AbC AcB-stacked antiparallel bilayer ZrSe2, under a vertical pressure of 4 GPa, sites lettered from the bottom, anions in capitals | HSE06 on r2SCAN+rVV10 geometries (remark: not checked against measurements) | difference in mean electrostatic potential at the atomic sites (upper layer minus lower): 54.4 mV
a bilayer of α-In2Se3 (fourfold side down) on α-In2Se3 (fourfold side up) in AcBbA BcCaB stacking, under a vertical pressure of 0.5 GPa, sites lettered from the bottom, anions in capitals | HSE06 on r2SCAN+rVV10 geometries (remark: not checked against measurements; a layer's own planes slip at some shifts, so it may keep its form only by symmetry) | difference in mean electrostatic potential at the atomic sites (upper layer minus lower): 0.1 mV
an antiparallel bilayer of HfS2 in AbC AcB stacking, under a vertical pressure of 4 GPa, sites lettered from the bottom, anions in capitals | rev-vdW-DF2 with spin-orbit coupling (remark: not checked against measurements) | difference in mean electrostatic potential at the atomic sites (upper layer minus lower): 28.6 mV
an antiparallel bilayer of PtS2 in AbC AcB stacking, under a vertical pressure of 4 GPa, sites lettered from the bottom, anions in capitals | HSE06 on r2SCAN+rVV10 geometries (remark: not checked against measurements) | difference in mean electrostatic potential at the atomic sites (upper layer minus lower): 153.2 mV